DFT results

monoclinic Tl2PdAs4Se6S2 (100) surface (space group Cm) | r2SCAN+rVV10 | surface formation energy: 0.23 J m⁻²
rosiaite-type strontium metaantimonate (10-11) surface | DFT (r2SCAN) | surface formation energy: 0.99 J m⁻²
trigonal LiBiSe2 (lithium bismuth selenide) (space group P3m1), (11-20) slab | r2SCAN+rVV10 | surface formation energy: 0.51 J m⁻²
Nb6IrSi (space group P-4m2), (112) surface | DFT (r2SCAN) | surface formation energy: 2.54 J m⁻²
orthorhombic TaW2B (tantalum tungsten boride) (space group Cmcm), (112) slab | DFT (r2SCAN) | surface formation energy: 3.53 J m⁻²
orthorhombic lithium metavanadate (102) surface (space group Pbcn) | DFT (r2SCAN) (remark: perhaps lowered by a distortion) | surface formation energy: 0.59 J m⁻²
monoclinic Sr2LaAlO5 (strontium lanthanum aluminum oxide) (space group P21/c), (100) slab | DFT (r2SCAN) | surface formation energy: 1.01 J m⁻²
cubic thallium monosulfide (210) surface (space group Fm-3m) | DFT (PBEsol) | surface formation energy: 0.29 J m⁻²
Na4Pd2O (space group C2/c), (010) surface | DFT (PBEsol) | surface formation energy: 0.33 J m⁻²
triclinic MgAl2Ti3O10 (magnesium aluminum titanium oxide) (space group P-1), (11-2) slab | DFT (r2SCAN) | surface formation energy: 1.22 J m⁻²
rhombohedral Sc2VMoC4 (scandium vanadium molybdenum carbide) (space group R-3m), (01-18) slab | DFT (r2SCAN) | surface formation energy: 1.21 J m⁻²
monoclinic Ta6O (tantalum oxide) (space group C2/m), (131) slab | DFT (r2SCAN) | surface formation energy: 2.56 J m⁻²
tetragonal W-Al compound W5Al3 (104) surface (space group P4/mmm) | DFT (r2SCAN) | surface formation energy: 2.38 J m⁻²
Mn7Ni4Al5 (space group P-43m), (210) surface | DFT (r2SCAN) | surface formation energy: 1.86 J m⁻²
rhombohedral BaLaNb2O3N3 (01-15) surface (space group R3) | DFT (r2SCAN) | surface formation energy: 1.24 J m⁻²
sinoite (disilicon dinitride oxide), (110) slab | r2SCAN+rVV10 | surface formation energy: 2.17 J m⁻²
triclinic Tl2MgNiAl10F36 (001) surface (space group P-1) | DFT (r2SCAN) (remark: may be polar) | surface formation energy: 1.41 J m⁻²
monoclinic ordered TlAgTe0.5S0.5 (010) surface (space group P21/m) | DFT (r2SCAN) | surface formation energy: 0.26 J m⁻²
hexagonal TiBeSi (titanium beryllium silicide) (space group P63/mmc), (10-11) slab | DFT (r2SCAN) | surface formation energy: 2.19 J m⁻²
monoclinic Ba2Zn2ClF7 (100) surface (space group P21/m) | DFT (r2SCAN) | surface formation energy: 0.41 J m⁻²
Ba3Au4Al4 (space group Immm), (112) surface | DFT (r2SCAN) | surface formation energy: 0.71 J m⁻²
Na2YSbO (space group P4/mmm), (101) surface | DFT (r2SCAN) | surface formation energy: 0.88 J m⁻²
CsGeSe2 (space group C2/m), (110) surface | r2SCAN+rVV10 | surface formation energy: 0.23 J m⁻²
rhombohedral B7O3N5 (10-14) surface (space group R3m) | DFT (r2SCAN) | surface formation energy: 1.54 J m⁻²